monoclinic TlLa(SO₃)₂ (C2/c, no. 15) was studied in DFT (r2SCAN), where its mean Bader atomic volume of thallium equals 30.9 Å³, its mean Bader atomic volume of lanthanum equals 18.3 Å³, its mean Bader atomic volume of sulfur equals 12.4 Å³ and its mean Bader atomic volume of oxygen equals 16.3 Å³. Within DFT (r2SCAN), tetragonal Ca₂IrAuN (P4/mmm, no. 123) is found to have a worst-axis resistivity scaling figure of merit ρ0 × λ of 32.3 ×10⁻¹⁶ Ω m².